Computed values

| crystal | case | theory | remark | ¹⁷O quadrupolar coupling constant C_Q [MHz] | η (EFG) |
|---|---|---|---|---|---|
| amorphous InGaZnO4 (cooled at 3 K/ps) | O atom (bonded to 1 In and 2 Ga; 3.89 Å from the defect) at an O vacancy holding one H (charge -1; as H on metal; the missing O was bonded to 1 In, 1 Ga and 2 Zn; nearest metals Zn at 1.6 Å, Zn at 1.9 Å, Ga at 2.2 Å, In at 2.6 Å and Ga at 3.0 Å) | r2SCAN | such values missed their lab check; a learned potential made the glass; metals trap two of the electrons, and in HSE06 such forms are almost never as stable as charge +1 | 4.29 | 0.77 |